Calculated properties

## cubic ZnS
r²SCAN results
theoretical Eg (direct): 2.569 eV
experiment: band gap = 3.6 eV (sphalerite, at Γ)